Task: estimate the DFT-PBEsol result for orthorhombic Mg2RuIrZn2 (#38) (SL with (m, n) = (1, 1)).
Answer: D(E) averaged from about 0.4 eV below to about 0.4 eV above E_F 0.570 states/eV per atom, spin polarisation of the electronic states near the Fermi level -9.16 % and maximum local spin moment 0.427 μ_B